DFT results

1. C [Fd-3m]: PBE+SOC calculated smallest direct gap 5.615 eV; vs measured: smallest direct gap = 7.4 eV (diamond, 298 K)
2. Cs3TaNb2O9 [Cm], fixed Rb3TaNb2O9 cell: HSE06@PBE calculated smallest direct gap 3.989 eV
3. Mo4S3Se3Te2 [P3m1], biaxial ε∥ = +0.8%, (0001) plane: r2SCAN calculated smallest direct gap 0.525 eV
4. InGaP2 [P3m1]: PBE calculated smallest direct gap 0.681 eV; vs measured: Ga0.5In0.5P (alloy, F-43m): band gap = 1.9 eV (298 K, direct, random alloy (disordered Ga/In))
5. pyrochlore Lu2Zr2O7 [Fd-3m]: HSE06 calculated smallest direct gap 3.950 eV
6. Ga6AlAs6Sb [Cm], -1.6% biaxial strain in the (001) plane: HSE06@PBE calculated smallest direct gap 1.068 eV
7. InGa2Al3N6 [P3m1]: HSE06@PBE calculated smallest direct gap 2.238 eV
8. Ga2CS [P3m1], biaxial ε∥ = +1%, (0001) plane: HSE06@PBE calculated smallest direct gap 1.828 eV
9. GST124 (GeSb2Te4) [R3m]: HSE06 calculated smallest direct gap 0.414 eV
10. ScAl2N3 [P3m1], biaxial ε∥ = -1%, (0001) plane: PBE calculated smallest direct gap 3.074 eV
11. indium(III) arsenate (InAsO4) [Cmcm], fixed InVO4 cell: LDA calculated smallest direct gap 1.760 eV
12. GaB4N3P2 [R3m]: PBEsol (remark: doubtful: the gap is so narrow that the bands may be crossed or inverted) calculated smallest direct gap 0.869 eV
13. lanthanum aluminum oxide (LaAlO3) [P3m1]: r2SCAN calculated smallest direct gap 2.389 eV; vs measured: LaAlO3 (perovskite, R-3c): band gap = 5.6 eV
14. cubic lithium bismuthide: GW (G0W0 from PBE) calculated smallest direct gap 1.579 eV
15. Hg2ZnSe3 [I-4m2]: PBE0 calculated smallest direct gap 0.827 eV
16. NaAuO2 [Cmcm]: GLLB-SC calculated smallest direct gap 3.092 eV
17. Sc2AlN3 [C2/m]: LDA calculated smallest direct gap 0.804 eV
18. ordered Hf0.5Zr0.5Cl4 [P2], biaxial ε∥ = +1%, (100) plane: HSE06@PBE calculated smallest direct gap 5.239 eV
19. ordered Sn0.5Si0.5C [P3m1]: PBEsol calculated smallest direct gap 1.954 eV
20. Zn3WN4 [Pmn21], biaxial ε∥ = -2.4%, (100) plane: PBE0@PBE calculated smallest direct gap 4.955 eV
21. NaMgAs [P4/nmm]: HSE06@PBE calculated smallest direct gap 1.726 eV
22. InGaS3, 2D form: HSE03 calculated smallest direct gap 1.599 eV
23. Zn2GeS3 [P3m1]: HSE06@PBE calculated smallest direct gap 2.137 eV
24. lithia (Li2O) [Fm-3m]: r2SCAN calculated smallest direct gap 6.355 eV